First-principles data

Ni-for-Al substitution at the (112)[1-10] symmetric tilt grain boundary in the θ phase CuAl2, 1 solute atom per 0.83 nm²; r2SCAN (remark: not checked against measurements; the fracture surfaces are metastable); Rice-Wang strengthening energy per solute atom (positive = strengthening, negative = embrittling), solute in its most stable site on either fracture surface: -0.21 eV; work of separation with solute minus that without, per area (solute at the most stable site of either fracture surface): -0.04 J/m^2; free surface segregation energy E_seg (bulk CuAl2 substitutional reference, solute in its lowest-energy site on either fracture surface, exothermic negative): -1.27 eV